DD-r2SCANH run on C₆H₆N₂O₅ (P2₁/c), at p = 1 GPa finished: calculated smallest direct gap = 6.201 eV
r²SCAN run on Y₃Ni₄Sn₄ (Immm) finished: density = 7.505 g/cm³, mean distance to the nearest neighbour = 2.724 Å, lattice constant a = 4.345 Å, lattice constant b = 7.010 Å, lattice constant c = 14.19 Å, mean distance from the Sn site to its first shell of neighbours = 2.842 Å
LDA run on ZrW₂SeS₅ (Cm), in the ZrHf₂SeS₅ lattice finished: density of states within about 0.2 eV of the Fermi level = 0.737 states/eV per atom
LDA run on Zr₃Ni₄Ge₂Si₂ (Immm), ε_biax = +2% in the (010) plane finished: density of states within about 0.4 eV of the Fermi level = 0.432 states/eV per atom
HSE run on zinc-blende CdS, +2.25% shear, axes [110] and [001] finished: mean distance to the nearest neighbour = 2.545 Å, shortest distance from Cd to its first shell of neighbours = 2.545 Å, longest distance from Cd to its first shell of neighbours = 2.553 Å
r²SCAN run on FeBi₂F₈ (C2/m), ε_biax = +0.5% in the (001) plane finished: net moment = 0.36 μB per atom
vdW-DF-C09 run on AgAl₂S₃I (Cm) (remark: doubtful) finished: hole mass (harmonic mean over directions) = 0.872 m_e
r²SCAN run on Pb₆CdSnSe₈ (P2/m) finished: energy of formation = -0.63 eV per atom
WC run on RhAl₇ (P-6m2), at p = 10 GPa finished: density of states within about 0.2 eV of the Fermi level = 0.339 states/eV per atom
r²SCAN run on ZnHg₄SeTe₄ (Imm2) finished: energy of formation = -0.27 eV per atom
r²SCAN run on RhPd₃Cu₄ (I4/mmm) finished: density of states within about 0.2 eV of the Fermi level = 1.429 states/eV per atom, shear modulus (Hill average) = 32.36 GPa, Young's modulus (Hill average) = 91.62 GPa, elastic constant C11 = 285.0 GPa, elastic constant C12 = 74.79 GPa, elastic constant C13 = 180.8 GPa
HSE run on Sc₇Ni₂Te₂ (Imm2), uniaxial [100] strain of -3% finished: density of states within about 0.4 eV of the Fermi level = 0.577 states/eV per atom, energy relative to the unstrained cell = 6.833 meV/atom, uniaxial stress, positive in tension = -3.518 GPa
r²SCAN run on Cr₄AgZnTe₈ (F-43m) finished: bulk modulus = 56 GPa
MACE-MPA-0 (machine-learned potential) run on Fe₃InSn₂ (P6/mmm), at p = 4 GPa finished: volume = 17.4 Å³ per atom
vdW-DF-cx run on Pt₃PdSe₈ (R-3m) finished: calculated band gap = 0.00 eV
SevenNet-l3i5 (machine-learned potential) run on ZnBeSeTe (P3m1) finished: elastic constant C44 = 22.25 GPa, Poisson's ratio (Hill average) = 0.317, longitudinal speed of sound in a polycrystal = 4.032 km/s, transverse speed of sound in a polycrystal = 2.089 km/s, elastic Debye temperature = 243.1 K